Calculated properties

With r²SCAN, we obtain for the point defect Ni_{Mg} in ordered Mg0.25Zn0.75Se (P-43m) (alloy with an ordered atomic arrangement) a nearest-neighbour Ni–Se distance, charge state +1 of 2.38 Å, a Ni dopant offset from the lattice site at q = +1 of 0.01 Å, a nearest-neighbour Ni–Se distance, charge state 0 of 2.41 Å, a Ni dopant offset from the lattice site at q = 0 of 0.14 Å, a nearest-neighbour Ni–Se distance, charge state -1 of 2.40 Å and a Ni dopant offset from the lattice site at q = -1 of 0.02 Å.
Calculations on the point defect Ni_{Mg} in ordered Mg0.5Zn0.5Se (P-4m2) (alloy with an ordered atomic arrangement) with r2SCAN+rVV10 yield a nearest-neighbour Ni–Se distance, charge state +1 of 2.37 Å, a Ni dopant offset from the lattice site at q = +1 of 0.01 Å, a nearest-neighbour Ni–Se distance, charge state 0 of 2.41 Å, a Ni dopant offset from the lattice site at q = 0 of 0.13 Å, a nearest-neighbour Ni–Se distance, charge state -1 of 2.40 Å and a Ni dopant offset from the lattice site at q = -1 of 0.03 Å.